{"formula": "tetragonal Al2AgLiTe4(100) surface", "sg": "I-4", "xc": "r2SCAN+rVV10", "E_surf [J m-2]": 0.56}